First-principles data

Compound, Symmetry, System, Functional, Remark, Result
ZrVCu2Ge4, P4mm, -, PET-OMat-S (machine-learned potential), -, volume 15.4 Å³/atom
C2Br6Zn, "P21/c, #14", at 2 GPa, DFT (LDA), -, theoretical smallest direct gap 2.355 eV
Hf3Ta2SbN6, "P3m1, #156", -, AM05, -, theoretical band gap 0.00 eV
NbWTe4, "Cm, #8", -, LAK, -, density of states within about 0.2 eV of the Fermi level 0.443 states/eV per atom
Ta4MgC2As, P-6m2, -, WC, -, density of states within about 0.2 eV of the Fermi level 0.369 states/eV per atom
Ni4Cu3Zn, "I4/mmm, #139", -0.8% biaxial strain in the (100) plane, DFT-PBEsol, "doubtful: the average over energy may be far from the value at the Fermi level itself, and can even change the other way", density of states within about 0.2 eV of the Fermi level 1.179 states/eV per atom
Ti3CoBi, P21/m, -, DFT-r2SCAN, -, density 7.501 g/cm³; mean distance to the nearest neighbour 2.442 Å; lattice constant a 7.235 Å; lattice constant b 3.781 Å; lattice constant c 7.320 Å; β of the conventional cell 114.5 °
Hf2NbSnS8, P2/m, +2% uniaxial strain along [001], rVV10, -, theoretical band gap 0.00 eV
ReRh5Ni2, I4/mmm, at 8 GPa, mBEEF, -, net moment 0.22 μB/atom
Ru3Mo3Ni2, "P4mm, #99", -, DFT-PBEsol, -, energy of formation 0.05 eV/atom
Cs2AuH5, "I4mm, #107", -2% biaxial strain in the (001) plane, TASK, -, theoretical smallest direct gap 2.561 eV
CuHS, "Aem2, #39", -, HLE17, -, theoretical band gap 1.72 eV
Zr2WNb2C5, "R-3m, #166", -, DFT-PBEsol, -, density of states within about 0.4 eV of the Fermi level 0.310 states/eV per atom
C17H10N5O8Se4, "P-1, #2", on the lattice of C17H10N5O8S4, HSE06+D3(BJ), doubtful: the cell isn't fully relaxed, mean electron mass 5.65 m_e
FePt5, P4/mmm, -, WC, -, net moment 0.59 μB/atom
NbSn3S2Se6, "P2/m, #10", -1% uniaxial strain along [001], rev-vdW-DF2, -, volume 24.7 Å³/atom
LiBSe2, "I-42d, #122", -0.5% uniaxial strain along [001], MS0, -, mean electron mass 0.41 m_e
Cd3Y4Fe2, "P2/m, #10", spins ferromagnetic, vdW-DF-cx, -, density of states within about 0.4 eV of the Fermi level 0.900 states/eV per atom; spin polarisation near the Fermi level -20.89 %; largest spin moment on one atom 1.485 μB
AgCuS2, "P21/c, #14", -, DFT-PBEsol, -, volume 17.2 Å³/atom
KWOsO6, "P312, #149", -, DFT (LDA), -, net moment 0.28 μB/atom
Pt3FeNi4, "Pmm2, #25", -, DFT-HSE06, -, density of states within about 0.2 eV of the Fermi level 0.355 states/eV per atom; spin polarisation near the Fermi level -36.32 %; largest spin moment on one atom 3.564 μB
Ta2HfSiC4, "P3m1, #156", on the lattice of Ta2TiSiC4, DFT-r2SCAN, -, mean distance to the nearest neighbour 1.987 Å; mean distance from the Hf site to its 4 nearest neighbours 2.106 Å
titanium (Ti), "P6/mmm, #191", +1.2% shear strain between [11-20] and [1-100], r²SCAN+rVV10, -, density of states within about 0.2 eV of the Fermi level 0.833 states/eV per atom; mean Fermi velocity 2.160 10⁵ m/s
HfZrCoSi2, "I-4m2, #119", -, DFT-PBEsol, -, volume 16.2 Å³/atom
Be2Ag4SiGeSe8, "Amm2, #38", -, DFT-HSE06, -, theoretical smallest direct gap 1.071 eV
SrY2S3, "P-3m1, #164", started as P-3m1 (form 1), DFT-r2SCAN, -, lattice constant a 3.992 Å; lattice constant c 19.86 Å; density 4.382 g/cm³; mean distance to the nearest neighbour 2.808 Å; shortest distance from Y to another atom 2.764 Å
TaRh, "P4/mmm, #123", -, DFT-PBEsol, -, energy of formation -0.48 eV/atom
AgLiWO4, "C2, #5", C2 order, DFT (LDA), -, theoretical band gap 0.19 eV
Li5HF4, "R-3m, #166", +4.5% biaxial strain in the (0001) plane, DFT (LDA), -, theoretical smallest direct gap 5.359 eV
C10H6Al2F4N4, "C2/m, #12", -, HSE06+D3, -, mean distance from the Al site to its 4 nearest neighbours 1.773 Å
Y2ScAlO6, "R-3, #148", -, B1WC, -, theoretical smallest direct gap 5.852 eV; median energy of the optical transitions 10.13 eV
LaRuVSi2, "I-4m2, #119", -, AM05, doubtful: it includes the strain energy of another functional's geometry, energy of formation -0.66 eV/atom